With HSE06 on r2SCAN geometries, we obtain for a Zn atom (bonded to 4 O; 3.59 Å from the defect) at an O vacancy (charge 0; the missing O was bonded to 4 Zn; nearest metals Zn at 1.5 Å, Zn at 1.7 Å, Zn at 2.4 Å, Zn at 2.9 Å and Zn at 3.0 Å) in gallium zinc oxide (amorphous, 1 Ga per 5 Zn) (remark: such values missed their lab check; a learned potential made the glass; includes a lasting rearrangement of the glass) an electric quadrupole interaction constant C_Q(⁶⁷Zn) of -13.8 MHz.

With DFT (r2SCAN), we obtain for a Zn atom (bonded to 4 O at 1.93 to 2.04 Å) in a-InGaZnO (In:Ga:Zn = 2:1:2) (defect-free, quenched sample 6) (remark: such values missed their lab check; a learned potential made the glass) an electric quadrupole interaction constant C_Q(⁶⁷Zn) of 21.0 MHz and an EFG asymmetry parameter η of 0.89.

With HSE06 on r2SCAN geometries, we obtain for a Zn atom (bonded to 5 O; 3.86 Å from the defect) at interstitial H (charge +1; as a hydroxyl; nearest metals Zn at 2.2 Å, Zn at 2.4 Å, Zn at 2.6 Å, Zn at 2.7 Å and In at 2.8 Å) in amorphous In-Zn oxide (In:Zn = 1:5) (remark: such values missed their lab check; a learned potential made the glass) an electric quadrupole interaction constant C_Q(⁶⁷Zn) of 19.0 MHz.

Calculations on a Zn atom (bonded to 4 O; 3.01 Å from the defect) at an O vacancy holding one H (charge +1; as H on metal; the missing O was bonded to 3 In and 1 Zn; nearest metals Zn at 1.9 Å, In at 2.1 Å, In at 2.2 Å, In at 2.8 Å and Zn at 3.0 Å) in a-InGaZnO (In:Ga:Zn = 5:1:3) with DFT (r2SCAN) (remark: such values missed their lab check; a learned potential made the glass) yield an electric quadrupole interaction constant C_Q(⁶⁷Zn) of -26.5 MHz and an EFG asymmetry parameter η of 0.86.

With LAK on r2SCAN geometries, we obtain for a Zn atom (bonded to 5 O; 2.71 Å from the defect) at interstitial H (charge +1; as a hydroxyl; nearest metals Zn at 2.5 Å, Zn at 2.5 Å, Zn at 2.7 Å, Zn at 2.7 Å and In at 2.8 Å) in indium zinc oxide (amorphous, 1 In per 2 Zn) (remark: such values missed their lab check; a learned potential made the glass) an electric quadrupole interaction constant C_Q(⁶⁷Zn) of 25.2 MHz.

With HSE06 on r2SCAN geometries, we obtain for a Zn atom (with a share of the trapped electrons; neighbours O at 1.93, 2.07 and 2.08 Å; nearest metal Zn at 2.59 Å; 1.62 Å from the defect) at an O vacancy (charge 0; the missing O was bonded to 4 Zn; nearest metals Zn at 1.6 Å, Zn at 1.7 Å, Zn at 1.8 Å, Zn at 1.8 Å and Ga at 3.5 Å) in a-InGaZnO (In:Ga:Zn = 1:1:4) (remark: such values missed their lab check; a learned potential made the glass) an electric quadrupole interaction constant C_Q(⁶⁷Zn) of -16.4 MHz and an EFG asymmetry parameter η of 0.84.

With DFT (r2SCAN), we obtain for a Zn atom (bonded to 4 O at 1.90 to 2.04 Å) (the higher in coupling of 2 such) in gallium zinc oxide (amorphous, 1 Ga per 1 Zn) (defect-free, quenched sample 8) (remark: such values missed their lab check; a learned potential made the glass; the sign means little, as η is near 1) an electric quadrupole interaction constant C_Q(⁶⁷Zn) of 20.9 MHz and an EFG asymmetry parameter η of 0.96.

With LAK on r2SCAN geometries, we obtain for a Zn atom (bonded to 4 O; 2.86 Å from the defect) at an O vacancy holding two H (charge +2; as one H on metal and a hydroxyl; the missing O was bonded to 4 In; nearest metals In at 2.2 Å, In at 2.2 Å, In at 2.5 Å, Zn at 3.0 Å and In at 3.1 Å) in a-InGaZnO (In:Ga:Zn = 2:1:3) (remark: such values missed their lab check; a learned potential made the glass; includes a lasting rearrangement of the glass) an electric quadrupole interaction constant C_Q(⁶⁷Zn) of 24.6 MHz.

With HSE06 on r2SCAN geometries, we obtain for a Zn atom (with a share of the trapped electrons; neighbours O at 1.98, 2.00 and 2.22 Å; nearest metal In at 2.67 Å; 1.42 Å from the defect) at an O vacancy with one H 3.7 Å away (charge -1; as H on metal; the missing O was bonded to 2 Ga and 1 Zn; the metals nearest to the vacant site are Zn at 1.4 Å, In at 1.9 Å, Zn at 2.3 Å, Ga at 3.0 Å and Zn at 3.3 Å) in a-InGaZnO (In:Ga:Zn = 1:1:2) (remark: such values missed their lab check; a learned potential made the glass; metals trap two of the electrons, and in HSE06 such forms are almost never as stable as charge +1) an electric quadrupole interaction constant C_Q(⁶⁷Zn) of 16.9 MHz and an EFG asymmetry parameter η of 0.61.

With LAK on r2SCAN geometries, we obtain for a Zn atom (bonded to 4 O; 3.44 Å from the defect) at interstitial H (charge -1; as a hydroxyl; nearest metals Zn at 2.5 Å, Zn at 2.6 Å, Zn at 2.7 Å, In at 2.9 Å and Zn at 3.2 Å) in amorphous In-Zn oxide (In:Zn = 1:1) (remark: such values missed their lab check; a learned potential made the glass; it may ionize in a larger cell; metals trap two of the electrons, and in HSE06 such forms are almost never as stable as charge +1) an electric quadrupole interaction constant C_Q(⁶⁷Zn) of 14.3 MHz.

Calculations on a Zn atom (bonded to 4 O at 1.97 to 2.19 Å) in amorphous In-Ga-Zn oxide (In:Ga:Zn = 1:3:2) (defect-free, quenched sample 8) with HSE06 on r2SCAN geometries (remark: such values missed their lab check; a learned potential made the glass) yield an electric quadrupole interaction constant C_Q(⁶⁷Zn) of 24.9 MHz.

Calculations on a Zn atom (bonded to 4 O at 1.89 to 2.02 Å) in gallium zinc oxide (amorphous, 5 Ga per 1 Zn) (defect-free, quenched sample 5) with DFT (r2SCAN) (remark: such values missed their lab check; a learned potential made the glass) yield an electric quadrupole interaction constant C_Q(⁶⁷Zn) of 18.0 MHz and an EFG asymmetry parameter η of 0.70.

Calculations on a Zn atom (bonded to 4 O; 3.34 Å from the defect) at interstitial H (charge -1; as H on metal; nearest metals Zn at 1.6 Å, Ga at 1.8 Å, Ga at 2.9 Å, Zn at 3.1 Å and Zn at 3.2 Å) in gallium zinc oxide (amorphous, 2 Ga per 1 Zn) with DFT (r2SCAN) (remark: such values missed their lab check; a learned potential made the glass; usually not the lowest form at this charge) yield an electric quadrupole interaction constant C_Q(⁶⁷Zn) of -29.5 MHz and an EFG asymmetry parameter η of 0.89.

Calculations on a Zn atom (bonded to 4 O at 1.91 to 2.06 Å) in a-InGaZnO (In:Ga:Zn = 4:1:1) (defect-free, quenched sample 6) with DFT (r2SCAN) (remark: such values missed their lab check; a learned potential made the glass) yield an electric quadrupole interaction constant C_Q(⁶⁷Zn) of -18.7 MHz and an EFG asymmetry parameter η of 0.73.

With HSE06 on r2SCAN geometries, we obtain for a Zn atom (bonded to 4 O; 3.22 Å from the defect) at an O vacancy holding two H (charge +2; as one H on metal and a hydroxyl; the missing O was bonded to 2 Ga and 1 Zn; nearest metals Ga at 1.8 Å, Ga at 1.9 Å, Zn at 2.6 Å, Zn at 3.2 Å and Ga at 3.4 Å) in a-InGaZnO (In:Ga:Zn = 1:3:6) (remark: such values missed their lab check; a learned potential made the glass) an electric quadrupole interaction constant C_Q(⁶⁷Zn) of -28.6 MHz.

Calculations on a Zn atom (bonded to 4 O at 1.91 to 2.07 Å) in a-InGaZnO (In:Ga:Zn = 3:1:1) (defect-free, quenched sample 8) with DFT (r2SCAN) (remark: such values missed their lab check; a learned potential made the glass) yield an electric quadrupole interaction constant C_Q(⁶⁷Zn) of -23.9 MHz and an EFG asymmetry parameter η of 0.27.

Calculations on a Zn atom (bonded to 5 O; 3.83 Å from the defect) at an O vacancy (charge +2; the missing O was bonded to 1 In, 2 Ga and 1 Zn; nearest metals Zn at 2.4 Å, Ga at 2.5 Å, In at 2.8 Å, Ga at 2.9 Å and Ga at 3.5 Å) in amorphous In-Ga-Zn oxide (In:Ga:Zn = 3:2:1) with DFT (r2SCAN) (remark: such values missed their lab check; a learned potential made the glass) yield an electric quadrupole interaction constant C_Q(⁶⁷Zn) of 12.5 MHz and an EFG asymmetry parameter η of 0.56.

With HSE06 on r2SCAN geometries, we obtain for a Zn atom (bonded to 4 O; 3.21 Å from the defect) at interstitial H (charge -1; as H on metal; nearest metals Ga at 1.8 Å, In at 1.9 Å, Ga at 2.8 Å, Ga at 3.0 Å and Zn at 3.2 Å) in amorphous In-Ga-Zn oxide (In:Ga:Zn = 1:4:1) (remark: such values missed their lab check; a learned potential made the glass; usually not the lowest form at this charge) an electric quadrupole interaction constant C_Q(⁶⁷Zn) of 20.1 MHz.

Calculations on a Zn atom (bonded to 4 O; 3.43 Å from the defect) at an O vacancy (charge +2; the missing O was bonded to 1 In and 2 Ga; nearest metals Ga at 2.4 Å, In at 2.5 Å, Ga at 3.4 Å, In at 3.4 Å and Ga at 3.4 Å) in a-InGaZnO (In:Ga:Zn = 2:3:1) with LAK on r2SCAN geometries (remark: such values missed their lab check; a learned potential made the glass; includes a lasting rearrangement of the glass) yield an electric quadrupole interaction constant C_Q(⁶⁷Zn) of 15.8 MHz.

Calculations on a Zn atom (bonded to 4 O; 2.81 Å from the defect) at interstitial H (charge -1; as H on metal; nearest metals Zn at 1.6 Å, In at 2.0 Å, Zn at 2.7 Å, Zn at 2.8 Å and Zn at 3.1 Å) in a-InGaZnO (In:Ga:Zn = 4:2:3) with HSE06 on r2SCAN geometries (remark: such values missed their lab check; a learned potential made the glass; usually not the lowest form at this charge; includes a lasting rearrangement of the glass) yield an electric quadrupole interaction constant C_Q(⁶⁷Zn) of 34.1 MHz.

Calculations on a Zn atom (with a share of the trapped electrons; neighbours O at 1.99, 2.02 and 2.03 Å; nearest metal Zn at 2.61 Å; 1.51 Å from the defect) at an O vacancy (charge 0; the missing O was bonded to 4 Zn; nearest metals Zn at 1.5 Å, Zn at 1.6 Å, Zn at 1.9 Å, Zn at 2.2 Å and Zn at 3.1 Å) in gallium zinc oxide (amorphous, 1 Ga per 2 Zn) with DFT (r2SCAN) (remark: such values missed their lab check; a learned potential made the glass) yield an electric quadrupole interaction constant C_Q(⁶⁷Zn) of 15.8 MHz and an EFG asymmetry parameter η of 0.65.

Calculations on a Zn atom (bonded to 4 O; 3.63 Å from the defect) at an O vacancy (charge +2; the missing O was bonded to 1 In and 2 Zn; nearest metals Zn at 2.2 Å, In at 2.2 Å, Zn at 2.2 Å, Zn at 2.5 Å and Zn at 2.8 Å) in indium zinc oxide (amorphous, 1 In per 3 Zn) with LAK on r2SCAN geometries (remark: such values missed their lab check; a learned potential made the glass; the sign means little, as η is near 1) yield an electric quadrupole interaction constant C_Q(⁶⁷Zn) of 16.3 MHz.

With HSE06 on r2SCAN geometries, we obtain for a Zn atom (bonded to 4 O and 1 H; to 4 O without the defect; 1.94 Å from the defect) at an O vacancy with one H 3.1 Å away (charge -1; as H on metal; the missing O was bonded to 1 In, 2 Ga and 1 Zn; the metals nearest to the vacant site are Zn at 1.6 Å, In at 2.0 Å, Ga at 2.3 Å, In at 3.2 Å and Ga at 3.4 Å) in amorphous InGaZnO4 of low density (5.24 g/cm³) (remark: such values missed their lab check; a learned potential made the glass; it may ionize in a larger cell; metals trap two of the electrons, and in HSE06 such forms are almost never as stable as charge +1) an electric quadrupole interaction constant C_Q(⁶⁷Zn) of 39.5 MHz.